DFT results

## amorphous Ti54Si36N10 (a-Ti54Si36N10), melt-quenched, atoms at rest
LDA + Kubo-Greenwood on PBEsol geometries results
remark: the same calculation in r2SCAN missed its lab check on glasses; a learned potential made the glass
residual electrical resistivity ρ_res: 206 micro-ohm cm